r2SCAN run on Sr5Au2Zn (I4/mcm) finished: magnetic moment on the zinc atom = 0.21 μ_B
r2SCAN run on Ca₂MnNi₃As₄ (P4̄m2) finished: magnetic moment on the manganese atom = 3.74 μ_B
r2SCAN run on ThMn12-type ZrFe12 (I4/mmm) finished: magnetic moment on the zirconium atom = -0.77 μ_B
r2SCAN run on Ba₄MgZn (P4/mmm) finished: magnetic moment on the magnesium atom = -0.07 μ_B
r2SCAN+rVV10 run on K₄Y₃MnTe₈ (R3̄m) finished: magnetic moment on the manganese atom = 4.30 μ_B
r2SCAN run on Am₂Ta₂O₇ (Fd3̄m) finished: magnetic moment on the americium atom = 5.82 μ_B, magnetic moment on the tantalum atom = 0.15 μ_B
r2SCAN run on RbPaVO₅ (C2/c) finished: magnetic moment on the protactinium atom = 0.08 μ_B, magnetic moment on the vanadium atom = 0.67 μ_B
r2SCAN run on Sc₂Ru₃Ga (R3̄m) finished: magnetic moment on the scandium atom = -0.20 μ_B, magnetic moment on the ruthenium atom = 0.83 μ_B
r2SCAN run on HfTi₃Bi₃ (R3̄) finished: magnetic moment on the hafnium atom = -0.08 μ_B, magnetic moment on the titanium atom = 0.89 μ_B
r2SCAN run on VCo2Ni2 (C2/m) finished: magnetic moment on the vanadium atom = -0.63 μ_B, magnetic moment on the cobalt atom = 1.74 μ_B, magnetic moment on the nickel atom = 0.53 μ_B
r2SCAN+rVV10 run on C₁₀H₁₀FeN₄O₁₀ (P1̄) finished: magnetic moment on the iron atom = 3.45 μ_B
r2SCAN run on Sr₂HfIrO₆ (C2/m) finished: magnetic moment on the iridium atom = 0.45 μ_B
r2SCAN+rVV10 run on C₁₂H₁₆FeN₂O₈ (P1̄) finished: magnetic moment on the iron atom = 3.59 μ_B
r2SCAN+rVV10 run on K₄BiPu₃Se₈ (R3̄m) finished: magnetic moment on the plutonium atom = 4.85 μ_B
r2SCAN run on Co3Ni4Pd (C2/m) finished: magnetic moment on the palladium atom = 0.28 μ_B
r2SCAN run on LaY2MgCo (P4/mmm) finished: magnetic moment on the magnesium atom = 0.08 μ_B, magnetic moment on the cobalt atom = 0.15 μ_B